{"compound": "Na2HgSnSe2S2", "space_group": "C2, #5", "method": "DFT-LDA", "remark": "doubtful: it includes the strain energy of another functional's geometry", "formation energy [eV per atom]": -0.67}
{"compound": "SrAgIn2Sn", "space_group": "I4mm, #107", "method": "OFR2", "remark": "doubtful: it includes the strain energy of another functional's geometry", "formation energy [eV per atom]": -0.41}
{"compound": "AgPO3", "space_group": "C2/m, #12", "method": "optB88-vdW", "formation energy [eV per atom]": -1.54}
{"compound": "V2AuCu", "space_group": "P4/mmm, #123", "method": "HSE", "formation energy [eV per atom]": 0.17}
{"compound": "Mn5HgS2Te4", "space_group": "P3m1, #156", "method": "r²SCAN", "remark": "not the ground state", "formation energy [eV per atom]": -0.61}
{"compound": "AgBTeSe", "space_group": "I2_12_12_1, #24", "method": "GGA-PBEsol", "formation energy [eV per atom]": 0.07}
{"compound": "AuPSe4", "space_group": "P-1, #2", "method": "DFT-LDA", "formation energy [eV per atom]": 0.00}
{"compound": "TeSeO4", "space_group": "C2221", "method": "r2SCAN+D3(BJ)-ATM", "remark": "doubtful: it includes the strain energy of another functional's geometry", "formation energy [eV per atom]": -0.87}
{"compound": "Mg2CdHg4Te7", "space_group": "R3m, #160", "method": "GGA-PBEsol", "formation energy [eV per atom]": -0.37}
{"compound": "Li2CdSiS3Te", "space_group": "Cm, #8", "method": "GGA-PBEsol", "formation energy [eV per atom]": -0.85}
{"compound": "RbMgRhH6", "space_group": "F-43m, #216", "method": "r2SCAN+SOC", "formation energy [eV per atom]": -0.20}
{"compound": "Ca2Tl3Al", "space_group": "Cm, #8", "method": "BEEF-vdW", "formation energy [eV per atom]": -0.17}